Computed values

InCu3S4 [Pmn2_1] by r²SCAN => average volume of copper atoms by Bader partitioning 13.2 Å³, average volume of indium atoms by Bader partitioning 18.3 Å³, average volume of sulfur atoms by Bader partitioning 23.8 Å³
GaMg3Ba2 [R-3m] by r²SCAN => average volume of barium atoms by Bader partitioning 31.9 Å³, average volume of magnesium atoms by Bader partitioning 26.3 Å³, average volume of gallium atoms by Bader partitioning 43.6 Å³
PuFeKS3 [P2_1/m] by r2SCAN+rVV10 => average volume of potassium atoms by Bader partitioning 20.9 Å³, average volume of iron atoms by Bader partitioning 12.5 Å³, average volume of plutonium atoms by Bader partitioning 20.0 Å³, average volume of sulfur atoms by Bader partitioning 31.4 Å³
PtRhSrSi2 [I-4m2] by r²SCAN => average volume of strontium atoms by Bader partitioning 16.7 Å³, average volume of rhodium atoms by Bader partitioning 19.3 Å³, average volume of platinum atoms by Bader partitioning 22.9 Å³, average volume of silicon atoms by Bader partitioning 15.3 Å³
CuAl2Te3I [Cm] by r2SCAN+rVV10 => average volume of copper atoms by Bader partitioning 16.9 Å³, average volume of aluminum atoms by Bader partitioning 8.4 Å³, average volume of tellurium atoms by Bader partitioning 44.7 Å³, average volume of iodine atoms by Bader partitioning 45.8 Å³
CdHgTeS [R3m] by r2SCAN+rVV10 => average volume of mercury atoms by Bader partitioning 27.3 Å³, average volume of cadmium atoms by Bader partitioning 22.7 Å³, average volume of tellurium atoms by Bader partitioning 38.2 Å³, average volume of sulfur atoms by Bader partitioning 30.7 Å³
Sc3HfZr [C2/m] by r²SCAN => average volume of scandium atoms by Bader partitioning 17.0 Å³, average volume of hafnium atoms by Bader partitioning 35.4 Å³, average volume of zirconium atoms by Bader partitioning 33.0 Å³
Ba4GeSb [C2/c] by r²SCAN => average volume of barium atoms by Bader partitioning 39.9 Å³, average volume of germanium atoms by Bader partitioning 44.9 Å³, average volume of antimony atoms by Bader partitioning 62.7 Å³
CuDy2RbSe4 [Cmcm] by r2SCAN+rVV10 => average volume of rubidium atoms by Bader partitioning 25.3 Å³, average volume of dysprosium atoms by Bader partitioning 16.5 Å³, average volume of copper atoms by Bader partitioning 14.4 Å³, average volume of selenium atoms by Bader partitioning 33.3 Å³
In3Pd2IrY3 [P-62m] by r²SCAN => average volume of yttrium atoms by Bader partitioning 16.0 Å³, average volume of iridium atoms by Bader partitioning 25.7 Å³, average volume of palladium atoms by Bader partitioning 27.4 Å³, average volume of indium atoms by Bader partitioning 22.4 Å³
Sc4IrCu3 [P4/mmm] by r²SCAN => average volume of scandium atoms by Bader partitioning 11.0 Å³, average volume of iridium atoms by Bader partitioning 28.3 Å³, average volume of copper atoms by Bader partitioning 20.9 Å³
TlPuBr4 [C2/m] by r2SCAN+rVV10 => average volume of thallium atoms by Bader partitioning 33.1 Å³, average volume of plutonium atoms by Bader partitioning 21.6 Å³, average volume of bromine atoms by Bader partitioning 38.4 Å³